Simulation summary

Task: estimate the r2SCAN+rVV10 result for a 5-layer stack of BN in Ab Ca Bc Cb Ba stacking (sites lettered from the bottom, anions in capitals) (remark: not checked against measurements).
Answer: conduction band minimum relative to the vacuum above (at M) -1.169 eV, share of the conduction band minimum on layer 1 from the bottom 29 %, share of the conduction band minimum on layer 2 from the bottom 36 %, share of the conduction band minimum on layer 3 from the bottom 25 %, share of the conduction band minimum on layer 4 from the bottom 9 % and share of the conduction band minimum on layer 5 from the bottom 2 %

Task: estimate the rev-vdW-DF2 with spin-orbit coupling result for a 5-layer stack of WS2 in AbA BcB CaC BcB CaC stacking (sites lettered from the bottom, anions in capitals) (remark: not checked against measurements).
Answer: conduction band minimum relative to the vacuum above (at 0.53 of the way from Γ to K) -4.437 eV, share of the conduction band minimum on layer 1 from the bottom 22 %, share of the conduction band minimum on layer 2 from the bottom 30 %, share of the conduction band minimum on layer 3 from the bottom 22 %, share of the conduction band minimum on layer 4 from the bottom 21 % and share of the conduction band minimum on layer 5 from the bottom 6 %

Task: estimate the HSE06 on r2SCAN+rVV10 geometries result for a 5-layer stack of WSe2 in AbA BcB CaC AcA CaC stacking (sites lettered from the bottom, anions in capitals) (remark: not checked against measurements).
Answer: conduction band minimum relative to the vacuum above (at 0.53 of the way from Γ to K) -3.633 eV, share of the conduction band minimum on layer 1 from the bottom 13 %, share of the conduction band minimum on layer 2 from the bottom 26 %, share of the conduction band minimum on layer 3 from the bottom 29 %, share of the conduction band minimum on layer 4 from the bottom 24 % and share of the conduction band minimum on layer 5 from the bottom 9 %

Q: What does rev-vdW-DF2 with spin-orbit coupling give for a 5-layer stack of MoS2 in AbA BaB AcA CaC AcA stacking (sites lettered from the bottom, anions in capitals) (remark: not checked against measurements)?
A: The conduction band minimum relative to the vacuum above (at 0.53 of the way from Γ to K) is -4.637 eV, the share of the conduction band minimum on layer 1 from the bottom is 15 %, the share of the conduction band minimum on layer 2 from the bottom is 39 %, the share of the conduction band minimum on layer 3 from the bottom is 27 %, the share of the conduction band minimum on layer 4 from the bottom is 14 % and the share of the conduction band minimum on layer 5 from the bottom is 5 %.